Simulation summary

compound & space group & case & functional & result \\
\hline
wurtzite zinc monoselenide(11-20) slab & P6$_{3}$mc, no. 186 & 6.0 Å slab & DFT-PBEsol & mean distance to the nearest neighbour 2.391 Å; distance between the film's outermost nuclei 4.272 Å; shortest distance between two atoms 2.368 Å \\
Sn$_{3}$Ge$_{5}$S$_{4}$Se$_{4}$ & Pm, no. 6 & isolated sheet, 1-layer slab & r²SCAN+rVV10 & mean distance to the nearest neighbour 2.497 Å; height between the outermost atoms 8.280 Å; lattice constant a 3.823 Å; lattice constant b 9.036 Å \\
InBi & P4/nmm & (100) surface, 14.7 Å film & DFT-PBEsol & mean distance to the nearest neighbour 3.131 Å; distance between the film's outermost nuclei 12.19 Å; shortest distance between two atoms 3.095 Å \\
BaSr & - & (010) slab, roughly 13 Å in thickness, a {110} face of the cubic parent, outermost barium substituted with calcium & DFT-PBEsol & mean distance to the nearest neighbour 3.929 Å; height between the outermost atoms 9.758 Å; distance from a replaced site to the nearest atom of the rest of the film 3.862 Å \\
SbInSeTe2 & R3m & sheet, 2 layers & PBE+D3(BJ) & mean distance to the nearest neighbour 2.931 Å; height between the outermost atoms 16.44 Å; mean spacing of the layers 9.649 Å \\
cobalt disilicide (CoSi$_{2}$) & - & (111) slab, approximately 12 Å thick, with Ti on the outermost Si sites & DFT-PBE & mean distance to the nearest neighbour 2.314 Å; height between the outermost atoms 11.09 Å; distance from a replaced site to the nearest atom of the rest of the film 2.387 Å \\
Bi$_{3}$SbSe$_{3}$Te$_{3}$(0 1 0) slab & Cm, no. 8 & 8.5 Å slab & DFT-PBEsol & mean distance to the nearest neighbour 2.736 Å; distance between the film's outermost nuclei 9.829 Å; shortest distance between two atoms 2.551 Å \\
rutile vanadium(IV) oxide(0 0 1) slab & - & 7.0 Å slab & DFT-PBEsol & mean distance to the nearest neighbour 1.822 Å; distance between the film's outermost nuclei 5.597 Å; shortest distance between two atoms 1.761 Å \\